Computed values

delafossite PdCoO2 (R-3m), (11-20)-oriented surface, 7.0-Å-thick slab by MACE-MPA-0 (machine-learned potential) → surface energy γ 0.91 J/m2
Sb2InP3 (P-6m2), (11-20)-oriented surface, 4.6-Å-thick slab by r2SCAN+D3(BJ) (remark: doubtful: it includes the strain energy of another functional's geometry) → surface energy γ 0.46 J/m2